With MACE-MPA-0 (machine-learned potential), we obtain for hexagonal Na8 Sb1 Se7 (No. 187) (dopants on nearby sites) an interaction energy of the pair (negative for attraction) of 0.226 eV. Calculations on In3Ga2AlGeSb5 (Fmm2) (far pair) with r2SCAN yield an interaction energy of the pair (negative for attraction) of -0.073 eV. Calculations on InAg8Te6 (P1) (far pair) with r2SCAN (remark: doubtful: the cells may differ in a second way, such as a distortion that only some of them made, so their differences needn't come from the stated change) yield an interaction energy of the pair (negative for attraction) of 0.187 eV. With r2SCAN, we obtain for monoclinic Co2 Ti1 V13 (No. 8) (far configuration) (remark: doubtful: the cells may differ in a second way, such as a distortion that only some of them made, so their differences needn't come from the stated change) an interaction energy of the pair (negative for attraction) of -0.404 eV.